crystal	space group	system	functional	remark	result
FeCo2PdN	P4/mmm	-	LDA+SOC	-	density of states within about 0.2 eV of the Fermi energy 1.095 states/eV per atom; largest single-site spin moment (m_max) 2.576 μB; max. abs. orbital moment on a single atom 0.064 μB
rhombohedral F3O3Rb3Te	R3	cell parameters taken from Cs3TeO3F3	DFT-r2SCAN	-	min. optical phonon freq. at Γ (imag. as negative) 54.87 cm-1; mean high-frequency relative permittivity 2.253; n_∞ (orientational average) 1.501; Δn (n_e − n_o) -0.015
orthorhombic GaV5	Cmmm	-	DFT-r2SCAN	-	D_calc 6.700 g/cc; average nearest-neighbor distance 2.525 Å; lattice constant a 4.256 Å; b-axis lattice constant 12.26 Å; c 3.083 Å; ⟨d_NN⟩ (Ga site, 14-fold coordination) 2.784 Å
orthorhombic C3Sr2	Pnnm	-	DFT-PBEsol	doubtful	electron effective mass m* 0.65 m0
AlCTa2 MAX phase	-	(10-10)-plane biaxial strain: +2.4%	PBEsol+SOC	-	density of states within about 0.2 eV of the Fermi energy 0.367 states/eV per atom
EuGe2-type barium disilicide	-	[0001] axis strained by +2.4%, remaining dimensions unchanged	DFT-r2SCAN	doubtful	elastic strain energy 3.358 meV per atom
orthorhombic LaLuPt2	Amm2	-	r²SCAN+SOC	-	density of states within about 0.2 eV of the Fermi energy 0.583 states/eV per atom; average Fermi velocity 4.610 10⁵ m/s
tetragonal FKRb2Te	P4/mmm	-	SevenNet-l3i5 (machine-learned potential)	-	second-order elastic constant C44 9.86 GPa; ν_H 0.303; longitudinal wave speed c_L in a polycrystal 2.979 km/s; isotropic aggregate V_S 1.582 km/s; Debye temperature from elastic constants 163.4 K